Calculated properties

r²SCAN ΔSCF on r²SCAN+rVV10 geometries gives a C atom (bonded to 3 H and C; one of 4 alike) of intact adsorbed Ti(OEt)4 on low-cristobalite SiO2 (101) facet terminated by single silanols at 4.9/nm² (at a coverage of 0.61/nm²) (remark: not checked against measurements) a core-level C 1s binding-energy shift (relative to C bonded to 3 H and C in gaseous Ti(OEt)4) of -0.42 eV, an initial-state part of the C 1s shift (relative to C bonded to 3 H and C in gaseous Ti(OEt)4) of 0.17 eV and a final-state (screening) part of the C 1s shift (relative to C bonded to 3 H and C in gaseous Ti(OEt)4) of -0.59 eV. r²SCAN gives H_i migration in IrSi (Pnma) (H at the maximum of the energy profile for [010] diffusion, with 2 Ir and 1 Si as neighbors) a vibrational energy ħω of H in the fixed host (lower of two modes across the path) of 90 meV and a vibrational energy ħω of H in the fixed host (higher of two modes across the path) of 232 meV. r²SCAN+rVV10 gives the reaction O-H* + MoCl5 → O-MoCl4* + HCl at a full inhibitor layer of (dimethylamino)trimethylsilane (bound by SiMe3(NMe2) + H* → SiC3H9* + C2H7N; 2.0 per nm²), less one molecule per cell, on β-Si3N4(0001) with 6.0 OH/nm² and 6.0 NH/nm² (supercell area of 1.50 nm²) (remark: not checked against measurements; from a constrained structure, not a true saddle; the slab has a lower form) a transition-state energy (relative to the separated reactants) of -0.21 eV, an activation barrier (from the adsorbed state) of 1.16 eV and a shift of the transition-state energy by the inhibitor (inhibited less uninhibited surface, each at its best site) of -0.25 eV. r²SCAN gives ordinary Si–Si bond in the vicinity of the Si(001)/SiO2 interface (0.2 Å into the amorphous SiO2 from interface 2, total charge 0, reaction: Si-Si + HCl → Si-Cl + H-Si) (remark: one path at one site in one model; an end point may not be fully relaxed; the path dips below its end; not checked against measurements) a reaction energy (final less initial state) of 1.78 eV. harmonic transition-state theory on r²SCAN+rVV10//rev-vdW-DF2 predicts that Rh(C2H4)2–acac bond cleavage in Rh(C2H4)2(acac)*, leaving Rh(C2H4)2* and acac*, on Rh(211) (acac: acetylacetonate) (remark: the same calculation in rev-vdW-DF2 missed its lab check on barriers; a pose with a barely broken bond is lower; the slab's lower magnetic state isn't used) has a log10 of the backward rate constant in s⁻¹ (300 °C, per site at unit coverages) of -5.0. B3LYP-D4/C-PCM gives the intermediate in the aqueous cleavage of the Ge-H bond of GeH(SiH3)F-H (a cluster model of SiGe) by water (3 further explicit waters, in pure water, associative path; at this point: adduct) a Ge-H distance (bond to the leaving group) of 1.531 Å, a Ge-O distance (new bond) of 2.428 Å and an angle between the new bond and the bond to the leaving group of 82 degrees. LDA predicts that rutile TiO2 ((101) film strained 25% of the way to the lattice of MoO2, space group P21/c, the ideal rutile cell's axes, single domain at 0 K and fixed strain) (remark: the same calculation in r2SCAN+rVV10 missed its lab check; undoped rutile TiO2 comes out much too soft) has a mean static permittivity of 411, a static permittivity normal to the film of 401, a static permittivity along a of 282, a static permittivity along b of 342 and a static permittivity along c of 610. ωB97M-V/SMD//B3LYP-D4 gives aqueous-phase scission of the aluminum–oxygen bond in AlF2(H2O)-OAl(OH)2(H2O) (a molecular model for Al2O3) by the F⁻ ion (3 added explicit waters, c(etchant) = 1 mol/L, via initial addition of the new group to the metal) (remark: this method missed its lab check; includes the metal's uptake of water; the metal may hold too few waters; forms with a further bridge, which can be much lower, were left out) an electronic energy of the reactant complex relative to the separated reactants of -81.8 kJ/mol, an electronic energy of the first transition state relative to the separated reactants (Al-F forms and H transfer) of -64.7 kJ/mol, an electronic energy of the intermediate relative to the separated reactants (with the bond whole and a new group other than water on the metal) of -142.4 kJ/mol, an electronic energy of the second transition state relative to the separated reactants (Al-O breaks) of -105.8 kJ/mol and an electronic energy of the product complex relative to the separated reactants of -116.7 kJ/mol. harmonic transition-state theory on RPBE//rev-vdW-DF2 predicts that the elementary step MoH2* → MoH* + H* on Si-terminated MoSi2(10-11) (hexagonal phase) (remark: the barrier may be far too high, as the path may not begin at the reactant's lowest pose) has a log10 of the backward rate constant in s⁻¹ (300 °C, per site at unit coverages) of 9.8. HSE06 on r²SCAN geometries gives an In atom (bonded to 5 O; 3.99 Å from the defect) at interstitial H (charge -1; as H on metal; nearest metals In at 1.8 Å, Zn at 2.0 Å, Zn at 2.5 Å, Ga at 3.2 Å and Zn at 3.2 Å) in InGaZnO4 (amorphous, quench rate = 270 K/ps) (remark: such values missed their lab check, which had only other elements; a learned potential made the glass; usually not the lowest form at this charge; includes a lasting rearrangement of the glass) a quadrupole coupling C_Q of ¹¹⁵In of -133 MHz. rev-vdW-DF2 gives the splitting of SiClCH2CHCH2* into CH2CHCH2* and SiCl* on the CoSi2(111) surface with silicon as the outermost layer (remark: this method missed its lab check) an activation barrier from the adsorbed reactant of 1.13 eV. r²SCAN predicts that the S-doped Σ17(530)[001] symmetric tilt grain boundary in bcc Mo (solute concentration per unit boundary area: 1.15 nm⁻²) (remark: this method missed its lab check) has a segregation energy from its most stable site in bulk Mo (negative if bound) (most stable site) of -2.52 eV.